First-principles data

formula & space group & theory & remark & energy of mixing from MgSb2 and MgAs2 in the Cmce structure [meV/atom] \\
\hline
MgSbAs & Cmc2_1, No. 36 & SOGGA & doubtful: it includes the strain energy of another functional's geometry & 14.41 \\